Calculated properties

| Compound | Space group | Case | Functional | Remark | Result |
|---|---|---|---|---|---|
| Cl-terminated Si(001)-(2×1) | - | reaction Ge (second layer) + Si (top layer) → Ge (top layer) + Si (second layer) (direct exchange between the top two layers; the two bonded atoms swap places directly, with no adatom or vacancy to help), surface supercell of 2.36 nm² | transition-state theory on r2SCAN+rVV10 | not checked against measurements | log10 of the rate constant of crossing the barrier in s⁻¹ (400 °C) -13.2; log10 of the rate constant of crossing the barrier in s⁻¹ (600 °C) -7.0; log10 of the rate constant of crossing the barrier in s⁻¹ (800 °C) -3.2; log10 of the rate constant of crossing the barrier in s⁻¹ (1000 °C) -0.6 |
| B2 ScPt | Pm-3m | r2SCAN structure | r2SCAN+SOC + Boltzmann transport with a constant mean free path | the same calculation in r2SCAN missed its lab check; the lattice has imaginary phonons at 295 K in one or more functionals | apparent carrier density from the size of the mean Hall coefficient at 295 K 13.5 ×10²² cm⁻³; Hall mobility at 295 K per nm of mean free path 0.557 cm²/(V s) |
| decomposition of surface-bound H2 to 2 surface-bound hydrogen atoms on Mo(110) already carrying 10.7 O per nm² | - | A = 1.12 nm² | harmonic transition-state theory on RPBE//rev-vdW-DF2 | the layer rearranges into a lower form than its reference; the layer has a lower arrangement that the search missed | log10 of the backward rate constant in s⁻¹ (300 °C, per site at unit coverages) 6.4 |
| Si–Si backbond rupture by F⁻ in an aqueous medium at a Si(100) site modeled as SiH(OH)-Si on an edge of a Si10 cage with H termination | - | 3 additional explicit water molecules, 1 M etchant, associative mechanism | r2SCAN-D4/SMD//B3LYP-D4 | this method missed its lab check | Gibbs energy of the reactant complex relative to the separated reactants (25 °C) 10.6 kJ/mol; Gibbs energy of the first transition state relative to the separated reactants (Si-F forms, 25 °C) 45.4 kJ/mol; Gibbs energy of the first intermediate relative to the separated reactants (adduct, 25 °C) 24.6 kJ/mol; Gibbs energy of the second intermediate relative to the separated reactants (with the bond broken and a new group on the center, 25 °C) 29.3 kJ/mol; Gibbs energy of the third transition state relative to the separated reactants (H transfer, 25 °C) 27.8 kJ/mol; Gibbs energy of the product complex relative to the separated reactants (25 °C) -39.0 kJ/mol |
| Li3In2 | R-3m | r2SCAN structure | r2SCAN + Boltzmann transport with a constant mean free path | this method missed its lab check | apparent carrier density from the size of the mean Hall coefficient at 295 K 1.74 ×10²² cm⁻³; Hall mobility at 295 K per nm of mean free path 2.09 cm²/(V s) |
| gas-phase dissociative electron attachment e⁻ + Zn(tBu)2 → Zn(tBu) + tBu⁻ | - | - | B2GP-PLYP-D3(BJ)//ωB97X-D3(BJ) | not checked against measurements | thermochemical threshold energy at 0 K 2.50 eV |
| wurtzite GaN | P63mc | Hg on Ga's site, net spin 2 μB at charge +1 and 1 μB at charge 0 | HISS + one-dimensional multiphonon theory with HSE06 coupling | near or past the s-wave limit, so it only shows fast capture; such values missed their lab check badly, and real capture can be far faster | direct multiphonon capture cross-section at 300 K (hole capture at charge 0) 8.5e-14 cm² |
| Br loss from SiBr3* to give SiBr2* and Br* on Si-terminated C49-TiSi2(021) (a axis shortest, b axis longest) | - | - | harmonic transition-state theory on optB88-vdW//rev-vdW-DF2 | the same calculation in rev-vdW-DF2 missed its lab check on barriers; the saddle is mainly another motion than the bond's breaking | log10 of the forward rate constant in s⁻¹ (200 °C) 9.0; log10 of the forward rate constant in s⁻¹ (300 °C) 9.6; log10 of the forward rate constant in s⁻¹ (400 °C) 10.0; log10 of the backward rate constant in s⁻¹ (300 °C, per site at unit coverages) 4.0 |
| aqueous conversion of [Bi(NH3)(H2O)7]³⁺ (dodecahedral, singlet) to [Bi(NH3)(H2O)5]³⁺ (pentagonal pyramidal, singlet) | - | balancing H2O in the liquid state | r2SCAN-D4/SMD//B3LYP-D4 with no outer waters | not checked against measurements | standard Gibbs energy change at 25 °C 19.2 kJ/mol |
| 4H-SiC(0001), with one H on each top Si atom | - | etch step (*C)3SiH + F2(g) → (*C)2SiHF + *CF (F2 breaking the Si-C back bond), 0.98 nm² cell | r2SCAN+rVV10 | a ligand bridges two atoms, which the equation doesn't show; on the hexagonally stacked one of this polytype's two terraces | zero-point correction to the reaction energy (from the separated reactants to the product) 0.10 eV |
| an O vacancy with added Cl near the interface of amorphous Al2O3 on amorphous InGaZnO4 | - | 1.5 Å into the amorphous InGaZnO4 from interface 1 | DFT-HSE06 | one site in one model; shallow levels aren't counted | stable charge across the gap of amorphous InGaZnO4 1 e |
| B20 CoSi(110)-Si surface, clean and flat | - | termination whose next layer down is (Si) at a depth of 0.39 Å, minimal surface unit cell | PBEsol + Boltzmann transport | the same calculation in r2SCAN missed its lab check on pure metals; leaves out conduction by topological surface states | diffuseness 1 - p of electron scattering (share of drift momentum lost, 0 if specular) 0.147; added resistivity times thickness per surface of a thick film (averaged over current directions) 27.64 μΩ cm nm; added resistivity times thickness per surface of a thick film (current along [001]) 32.75 μΩ cm nm; added resistivity times thickness per surface of a thick film (current along [1-10]) 22.59 μΩ cm nm; diffuseness 1 - p of electron scattering (share of drift momentum lost, 0 if specular) (before relaxation) 0.130; added resistivity times thickness per surface of a thick film (if it were fully diffuse) 187.44 μΩ cm nm |
| gaseous PS2⁻ | - | singlet, anion of: phosphorus disulfide | ωB97X-D3(BJ) | - | P-S distance (center to ligand) 1.965 Å; S-P-S angle 115 degrees |
| OH-terminated α-cristobalite SiO2(101) with 4.9 single Si-OH groups per nm² | - | band of the Si-H stretch of SiH3 bonded to O (3 modes per cell) at the reacting site after the step O-H* + SiH3(NiPr2) → O-SiH3* + HNiPr2, simulation cell of 1.6 nm² | r2SCAN+rVV10 | not checked against measurements; the product may have lower forms | infrared intensity (per cell, field normal to the surface) 37 km/mol |
| amorphous oxide with a metal composition of In:Ga:Zn = 1:3:6 | - | Ga atom (neighbours O at 1.81, 1.84, 1.87 and 1.88 Å; nearest metal Zn at 2.89 Å; 2.83 Å from the defect) at interstitial H (charge 0; as H on metal; nearest metals Zn at 1.7 Å, Zn at 1.7 Å, Ga at 2.8 Å, Zn at 2.8 Å and Zn at 3.1 Å) | DFT-r2SCAN | a learned potential made the glass; the structure isn't a minimum in HSE06; this form is never the stable one in HSE06 | net s spin on the atom (in its PAW sphere) -0.002 electrons; net p spin on the atom (in its PAW sphere) -0.003 electrons; net d spin on the atom (in its PAW sphere) 0.001 electrons |
| a-InGaZnO4 cooled at a rate of 3 × 10¹² K/s | - | In atom (bonded to 6 O; 3.13 Å from the defect) at interstitial H (charge -1; as a hydroxyl; nearest metals Ga at 2.3 Å, Zn at 2.5 Å, Zn at 2.6 Å, In at 3.0 Å and Zn at 3.1 Å) | LAK on r2SCAN geometries | such values missed their lab check, which had only other elements; a learned potential made the glass; it may ionize in a larger cell; metals trap two of the electrons, and in HSE06 such forms are almost never as stable as charge +1 | quadrupole coupling C_Q of ¹¹⁵In 164 MHz |
| amorphous indium gallium oxide with an atomic In:Ga ratio of 2:1 | - | O atom (neighbours Ga at 2.00 Å (which has 5 O), In at 2.09 Å (5 O), In at 2.16 Å (6 O), In at 2.44 Å (7 O)), undefected host, quenched structure no. 2 | r2SCAN ΔSCF | not checked against measurements; a learned potential made the glass | core-level O 1s binding-energy shift (relative to its element's mean in the defect-free film) -0.47 eV |
| a free-standing (100) film of 8 cation layers cut from tetragonal (P42/nmc) ZrO2 | - | indexed on a 3.6 × 3.6 × 5.2 Å cell, with 1 H2O taken up on each face per 37 Å² cell | one-shot HSE06 on r2SCAN+rVV10 orbitals and geometries | not checked against measurements; it may have no barrier to the lower form; sensitive to the arrangement of H; only metastable; the k-mesh can miss a band edge | ionisation energy (mean of both faces) 7.42 eV; electron affinity (mean of both faces) 1.69 eV; theoretical band gap (counting any surface states) 5.72 eV |
| bromine-passivated (2×1) reconstruction of the silicon (001) surface, outside the reaction site | - | reaction SiHCl3(g) → SiHCl2* + Cl* (dissociative adsorption) at the two atoms of one dimer (bare Si and bare Si), surface supercell of 2.36 nm² | transition-state theory on RPBE//r2SCAN+rVV10 | r2SCAN+rVV10 missed its lab check on barriers | log10 of the rate of crossing the barrier in s⁻¹ (from the gas at 1 Torr, per free site, 400 °C) -5.4; log10 of the rate of crossing the barrier in s⁻¹ (from the gas at 1 Torr, per free site, 600 °C) -3.9; log10 of the rate of crossing the barrier in s⁻¹ (from the gas at 1 Torr, per free site, 800 °C) -2.9; log10 of the rate of crossing the barrier in s⁻¹ (from the gas at 1 Torr, per free site, 1000 °C) -2.2 |
| gaseous InMe(NH2)2 | - | name: diamido(methyl)indium | B2GP-PLYP-D3(BJ)//ωB97X-D3(BJ) | not checked against measurements | vertical ionization energy 8.63 eV; adiabatic electron affinity 0.26 eV; anion vertical detachment energy 1.01 eV |
| reaction 7/3 Al(CH3)3(g) + TiF4(g) → TiAl(s) + 4/3 AlF3(g) + 7/2 C2H6(g) | - | - | ωB97M(2) with measured sublimation enthalpies and rev-vdW-DF2's formation energy of the solid | the same calculation in ωB97M-V missed its lab check | reaction enthalpy at 298 K -2.43 eV |
| Ti(0001)-supported Bi2 cluster | - | lowest-energy geometry found, no chemical reaction with the support | DFT-PBEsol | the same calculation in r2SCAN+rVV10 missed its lab check; the program warned about an electronic state; the slab's magnetism may be an artefact | binding energy per atom against isolated adatoms (positive if bound) 0.05 eV; energy to detach one atom as an isolated adatom 0.10 eV; binding energy per atom against free atoms (positive if bound) 4.53 eV |
| pseudomorphic Nb film on monolayer WS2 | - | 3-monolayer film | r2SCAN+rVV10 | - | work function 4.35 eV; shortest distance from the first layer to substrate S 2.47 Å; Bader charge per atom of the first layer 0.57 e; magnitude of the top layer's Hirshfeld spin moment per atom 0.30 μB; top layer's d-band centre relative to the Fermi level 0.95 eV |
| the reaction COH* → OH* + C* on Al-terminated RuAl(100) | - | - | rev-vdW-DF2 | not checked against measurements | reaction energy (each species adsorbed separately) -1.45 eV |